Simulation summary

Crystal  System  Theory  Remark  Chemisorption or physisorption energy (negative if bound) [eV]
BH3 adsorbed on Ru(10-15) precovered with 1.8 acac per nm²  1.69 nm² cell, acac: acetylacetonate  RPBE//rev-vdW-DF2  the same calculation in rev-vdW-DF2 missed its lab check on clean surfaces  -2.33